Calculated properties

| compound | symmetry | system | method | remark | result | experiment |
|---|---|---|---|---|---|---|
| Al₃GaN₁₀Sc₆ | Amm2, #38 | - | DFT-PBE | - | formation energy -1.4 eV per atom | - |
| O₅Ta₂ | Pbam, #55 | - | DFT-PBEsol | - | electron effective mass 0.72 electron masses | - |
| MoSTe₃W | P3m1, #156 | neutral vacant Te site (site 1 of 3), 24-atom host supercell, chemical potentials taken from the elemental phases | r²SCAN+rVV10 | doubtful: it includes the strain energy of another functional's geometry | formation energy 2.4 eV | - |
| YAlO3 | R-3c | (11-20) surface, 10.5 Å film | DFT-r2SCAN | doubtful: it includes the strain energy of another functional's geometry | surface energy 1.5 J/m² | - |
| tetragonal Al₃Zr | - | - | r²SCAN+D3(BJ)-ATM | - | density of states within about 0.4 eV of the Fermi level 0.252 states/eV per atom | - |
| AsGa₅N₂P₂ | R3m, #160 | - | PET-OMAD-S (machine-learned potential) | - | volume 17 Å³ per atom | - |
| InO₄ScZn | R3m, #160 | Ga dopant on a Zn site, sublattice concentration 1/4 | DFT-r2SCAN | doubtful | net spin moment of the cell 0.124 μB; largest spin moment on one atom 0.025 μB | - |
| ordered Hf₀.₅Ti₀.₅C(10-10) surface | R-3m, #166 | 5.5-Å-thick slab | DFT (LDA) | doubtful: it includes the strain energy of another functional's geometry | surface energy 4.5 J/m² | - |
| SnPbSi2Ge4 | Cm | - | DFT-PBE | - | formation energy 0.1 eV per atom | - |
| Cs₃CuS | P6₃/mmc, #194 | - | DFT-PBEsol | - | electron effective mass 0.56 electron masses | - |
| Ba5Sn3 | Fmmm | As substituting for Sn (8-fold site), 1 in 12 | MACE-MPA-0 (machine-learned potential) | - | substitution energy -0.8 eV | - |
| GeSb₂Te₄ | - | Cd dopant on a Sb site (site 1 of 2) in a sheet, sublattice concentration 1/8 | DFT-PBEsol | - | calculated widest gap near the Fermi level 0.395 eV; calculated gap between filled and empty levels 0.000 eV | - |
| BaCu2PAs | I4mm | - | WC | - | calculated band gap 0.0 eV | - |
| beta-tin Si(001) surface | - | 7.9-Å-thick slab | DFT-r2SCAN | doubtful: it includes the strain energy of another functional's geometry | surface energy 0.9 J/m² | Si (Fd-3m): surface energy = 1.23 J/m² ({111} implied) |
| La₄N₃P | Pm-3m, #221 | - | DFT-PBE | - | bulk modulus 100 GPa | - |
| Ga4Te3S | P3m1 | neutral S-on-Te antisite (site 3 of 3), under -2% of biaxial strain in the (0001) plane, 32-atom cell, from the pure elements | DFT-r2SCAN | doubtful: it includes the strain energy of another functional's geometry | formation energy -0.9 eV | - |